Calculated properties

[r²SCAN] CoHfBC in #129: local magnetic moment on Co = 0.13 μ_B